{"formula": "tetragonal SrCaPbTiO6", "sg": "#82", "xc": "r2SCAN", "remark": "doubtful: it includes the strain energy of another functional's geometry", "alloy formation enthalpy from the I4/m parent compounds Sr2PbTiO6 and Ca2PbTiO6 [meV atom⁻¹]": 0.410}